First-principles data

PBEsol gives neutral Ti on the Te site (Ti_Te) (3-fold site) in Ti4SnTe8 [I-4m2, no. 119] (simulation box of 26 atoms) a density of states within about 0.4 eV of the Fermi level of 0.669 states/eV per atom and a spin polarisation near the Fermi level of 7.92 %.

r2SCAN+rVV10 gives Si incorporated on the Bi sublattice (Si_Bi) in GeBiTe3 [P21/m, no. 11] (25% Si doping) a density of states within about 0.4 eV of the Fermi level of 0.457 states/eV per atom.

vdW-DF3-opt2 predicts that ordered Nb5Mo0.5W0.5 [C2/m, no. 12] has a density of states within about 0.4 eV of the Fermi level of 1.183 states/eV per atom.

r2SCAN predicts that a neutral Ga-on-Sc antisite in ScTi2Ga4 [I4/mmm] (28-atom cell) has a density of states within about 0.4 eV of the Fermi level of 0.682 states/eV per atom.

r2SCAN+rVV10 predicts that Nb incorporated on the Ti sublattice (Nb_Ti) (site 1 of 2) in Ti3Rh2NiGaAl2 [Amm2, no. 38] (16.7% Nb doping) has a density of states within about 0.4 eV of the Fermi level of 0.484 states/eV per atom.

HSE06 gives Zr incorporated on the Ta sublattice (Zr_Ta) in ordered Ta0.5Nb0.5Ru2Co [Pmm2, no. 25] (1 in every 4 substituted) a density of states within about 0.4 eV of the Fermi level of 0.723 states/eV per atom.

r2SCAN predicts that Cl incorporated on the O sublattice (Cl_O) (site 2 of 4) in IrBi3O7 [Cmcm, no. 63] (1 in every 28 substituted) has a density of states within about 0.4 eV of the Fermi level of 0.336 states/eV per atom.

MS1 gives α′-Ag3In [Pm-3m] (remark: doubtful) a density of states within about 0.4 eV of the Fermi level of 0.309 states/eV per atom.

GAM predicts that TiSn2PtSe8 [P1, no. 1] has a density of states within about 0.4 eV of the Fermi level of 0.338 states/eV per atom.

r2SCAN-L gives Rh incorporated on the Fe sublattice (Rh_Fe) in Sr3ZrFe2O9 [P-3m1, no. 164] (1 in every 6 substituted) a density of states within about 0.4 eV of the Fermi level of 0.188 states/eV per atom, a spin polarisation near the Fermi level of -25.97 %, a net spin moment of the cell of 18.96 μB and a largest spin moment on one atom of 3.520 μB.

r2SCAN+SOC gives Ca5Ga2Al [Fmmm, no. 69] a density of states within about 0.4 eV of the Fermi level of 0.733 states/eV per atom.

HISS predicts that Au3In3BiSb2 [P3m1] (remark: doubtful) has a density of states within about 0.4 eV of the Fermi level of 0.355 states/eV per atom.

HSE06 predicts that TaZnAl2 [P4/mmm, no. 123] has a density of states within about 0.4 eV of the Fermi level of 0.321 states/eV per atom.

r2SCAN+SOC predicts that Hf incorporated on the Zr sublattice (Hf_Zr) (next to 8 In and 4 Zr) in Zr4AuIn3 [P4/mmm, no. 123] (1 in every 16 substituted) has a density of states within about 0.4 eV of the Fermi level of 0.625 states/eV per atom.

HSE06 predicts that Rh2ZnGe [Fm-3m, no. 225] has a density of states within about 0.4 eV of the Fermi level of 0.330 states/eV per atom.

PBEsol gives Sn incorporated on the Sb sublattice (Sn_Sb) in ordered In0.25Ga0.75P0.75Sb0.25 [Pmm2, no. 25] (1 in every 4 substituted) a density of states within about 0.4 eV of the Fermi level of 0.086 states/eV per atom.

r2SCAN gives a neutral Sn interstitial in CuRh2Sn2 [Pmma] (30-atom cell) a density of states within about 0.4 eV of the Fermi level of 0.418 states/eV per atom.

PBEsol predicts that MgYAu4Al2 [R-3m, no. 166] has a density of states within about 0.4 eV of the Fermi level of 0.367 states/eV per atom.

LDA predicts that Cl incorporated on the O sublattice (Cl_O) (next to 1 Ru) in K2NiF4-type Sr2RuO4 (1 in every 20 substituted) has a density of states within about 0.4 eV of the Fermi level of 0.477 states/eV per atom.

r2SCAN+D3(BJ) predicts that Mg substituting for Bi (site 1 of 2) in Bi3Se4 [R-3m] (1 in 12) has a density of states within about 0.4 eV of the Fermi level of 0.361 states/eV per atom.

HSE12 gives TiMo5PtAl [Pmm2, no. 25] (remark: doubtful: the average over energy may be far from the value at the Fermi level itself, and can even change the other way) a density of states within about 0.4 eV of the Fermi level of 0.628 states/eV per atom.

r2SCAN predicts that Pt5In3 [Pbam, no. 55] has a density of states within about 0.4 eV of the Fermi level of 0.307 states/eV per atom, a shear modulus (Hill average) of 43.89 GPa, a Young's modulus (Hill average) of 121.9 GPa, a Poisson's ratio (Hill average) of 0.389, a longitudinal speed of sound in a polycrystal of 3.856 km/s and a transverse speed of sound in a polycrystal of 1.645 km/s.

SG4 gives Pb incorporated on the Mg sublattice (Pb_Mg) (site 1 of 5) in Mg15Y [P-6m2, no. 187] (1 in every 45 substituted) a density of states within about 0.4 eV of the Fermi level of 0.495 states/eV per atom.

BEEF-vdW predicts that Ru4CoNi2 [Fmm2] has a density of states within about 0.4 eV of the Fermi level of 1.397 states/eV per atom, a spin polarisation near the Fermi level of -2.35 % and a largest spin moment on one atom of 0.854 μB.

OFR2 predicts that SrGaSi [I41md] has a density of states within about 0.4 eV of the Fermi level of 0.424 states/eV per atom.

LDA predicts that a neutral O interstitial in Ca3Ga4Al2 [C2/m] (27-atom cell) has a density of states within about 0.4 eV of the Fermi level of 0.318 states/eV per atom.

HSE12s predicts that Ta2Rh5Ni [Pbam, no. 55] has a density of states within about 0.4 eV of the Fermi level of 0.471 states/eV per atom.

HSE06 gives Hf3ZrTi2N6 [P4/mmm] a density of states within about 0.4 eV of the Fermi level of 0.324 states/eV per atom.

HSE03 gives Al incorporated on the In sublattice (Al_In) in SrLa2InN [P2/m, no. 10] (1 in every 6 substituted) a density of states within about 0.4 eV of the Fermi level of 0.451 states/eV per atom.

HSE06 gives Mo4Rh2AlNi [P4/mmm, no. 123] a density of states within about 0.4 eV of the Fermi level of 0.510 states/eV per atom.

PBEsol predicts that ordered W0.5Mo0.5Pt [P4/mmm, no. 123] has a density of states within about 0.4 eV of the Fermi level of 0.792 states/eV per atom.

HSE06 predicts that Pt incorporated on the Au sublattice (Pt_Au) in CaAu4Cd2 [I4/mmm, no. 139] (1 in every 16 substituted) has a density of states within about 0.4 eV of the Fermi level of 0.263 states/eV per atom.